nitrogen vacancy near the interface of (1-100)-oriented GaN with SiO₂, 4.4 Å from interface 2 on the GaN side, site with 4 Ga neighbors by HISS (remark: one site in one model; shallow levels aren't counted) -> stable charge state q at EF = EV (GaN) 3 e, stable charge state at the CBM of GaN -1 e
oxygen vacancy near the interface of (0001)-oriented GaN with Al₂O₃, a-Al₂O₃/GaN(000-1) N-face, interface 2, 1.1 Å into the a-Al₂O₃, site bonded to 3 Al by HISS (remark: one site in one model; shallow levels aren't counted; a nearby site is lower; a lower state of another sort isn't counted; the defect moves or rebonds away from this site; a lower structure may be missing) -> stable charge state q at EF = EV (GaN) 2 e, stable charge state at the CBM of GaN 0.00 e